First-principles data

r2SCAN gives Sr$_{2}$PdPt$_{4}$Al$_{3}$ intermetallic (space group P$\bar{4}$m2, no. 115) a volume of 19.5 Å3/atom. r2SCAN predicts that Ca$_{3}$Ag$_{2}$Zn$_{4}$ intermetallic (space group C2/m, no. 12) has a volume of 22.2 Å3/atom. r²SCAN+rVV10 predicts that Cs$_{2}$SeCl$_{4}$ (space group I4/mmm, no. 139) has a volume of 36.3 Å3/atom. r2SCAN gives scandium palladium germanide (Sc$_{2}$PdGe$_{2}$) (space group P4/mbm, no. 127) a volume of 17.9 Å3/atom.